First-principles data

formula; case; method; remark; result
α-cristobalite SiO2(101) surface with 4.9 single silanol groups/nm²; "reaction O-WF5* + MeOH → O-WF4(OMe)* + HF (co-reactant's ligand exchange; following O-H* + WF6 → O-WF5* + HF; the grafted W is bonded to one O of the surface), slab area 1.63 nm² per cell"; HSE06-D3(BJ)//r²SCAN+rVV10 with a ωB97M-V cluster correction; r2SCAN+rVV10 missed its lab check on barriers; "Ea (from the adsorbed state) 1.11 eV; energy of the activated complex with the isolated reactants taken as zero 0.28 eV; reverse barrier from the adsorbed products 0.89 eV"
clean Si(001)-2×1; reaction GeH3C4H9(g) → GeH2C4H9* + H* (dissociative adsorption) at facing atoms of two dimer rows (bare Si and bare Si), 2.36 nm² cell; r²SCAN+rVV10; "this method missed its lab check on barriers; no saddle was found; the barrier from the intact adsorbed state is unknown"; Ea from the start of the path 0.00 eV
otherwise hydrogen-covered germanium (001)-(2×1) surface; reaction In(CH3)3(g) → In(CH3)2* + CH3* (dissociative adsorption) at the two atoms of one dimer (bare Ge and bare Ge), periodic surface cell, 2.56 nm²; r²SCAN+rVV10; "this method missed its lab check on barriers; no saddle was found; the barrier from the intact adsorbed state is unknown"; Ea from the start of the path 0.00 eV
a-Si3N4 with 4.3 NH2/nm² and 4.3 NH/nm²; etch step (*N)2(*NH)Si(NH2) + HF(g) → (*N)2SiF(NH2)···*NH2 (HF adding across the Si-N back bond (to *NH), with a neighbouring group of the surface as the proton's relay), at the Si starting from N at 1.71, 1.71, 1.81 and 1.85 Å, 1.16 nm² surface cell; HSE06-D3(BJ)//r²SCAN+rVV10; "r2SCAN+rVV10 missed its lab check on barriers; a higher saddle may lie on the way; its edge-sharing tetrahedra may be unusually reactive; one patch of a glass that a learned potential made; one site of one small amorphous model; the saddle covers only a later part of the step; the surface is metastable, as it has a lower form"; energy barrier from the adsorbed reactants to the transition state 1.67 eV
otherwise clean Si(001)-2×1; "reaction SiH2Cl* → SiH2* + Cl* (decomposition of an adsorbed fragment; the group's Cl moves to a surface Si atom that is three or more bonds from its site, and its Si atom bonds to a surface Si atom that is two bonds from its site) at the two atoms of one dimer (Ge-SiH2Cl and Ge-Cl), 2.36 nm² cell"; HSE06-D3(BJ)//r²SCAN+rVV10; "r2SCAN+rVV10 missed its lab check on barriers; a state with two lone dangling bonds may have a lower, spin-polarized form; the reference surface relaxed to a lower form"; "E_act 0.52 eV; reverse barrier height Eb,rev 1.06 eV"
LaF3 surface with (0001) orientation; ligand transfer F* + HBr → Br* + HF, which hands Br to a top La atom (originally bonded to 9 F), 1.33 nm^2 surface supercell; rev-vdW-DF2//r²SCAN+rVV10; "r2SCAN+rVV10 missed its lab check on barriers; a lower path may exist"; "intrinsic activation energy (relative to the adsorbed reactant) 0.13 eV; relative energy of the transition state, with the separated reactants as zero -0.30 eV; reverse barrier from the adsorbed products 0.32 eV"